Computed values

r2SCAN ΔSCF on r2SCAN+rVV10 geometries run on adsorbate-free Ru(0001), C atom (bonded to O and 3 C) of intact adsorbed tBuOH, θ = 0.99 nm⁻² (remark: not checked against measurements) finished: core-level C 1s binding-energy shift (relative to C bonded to O and 3 C in gaseous tBuOH, after adding the adsorbate-free surface's work function) = -0.30 eV, initial-state part of the C 1s shift (relative to C bonded to O and 3 C in gaseous tBuOH, after adding the adsorbate-free surface's work function) = 1.80 eV, final-state (screening) part of the C 1s shift (relative to C bonded to O and 3 C in gaseous tBuOH, after adding the adsorbate-free surface's work function) = -2.10 eV
r2SCAN ΔSCF on r2SCAN+rVV10 geometries run on (111) facet of Y2O3 in the bixbyite structure, hydroxylated to 3.1 bridging OH per nm², C atom (in C2F3O2; bonded to 3 F and C) of the adsorbed product of the step OH* + CF3COOH → O2CCF3* + H2O, θ = 0.52 nm⁻² (remark: not checked against measurements; the product may have lower forms; less sure, as electrons probably drifted into a level that the hole pulls down) finished: C 1s XPS chemical shift referenced to the C atom bonded to C and 3 F in the free CF3COOH molecule = -2.01 eV, relaxation contribution to the C 1s chemical shift, referenced to carbon bonded to 3 F and one C in the free CF3COOH molecule = -1.46 eV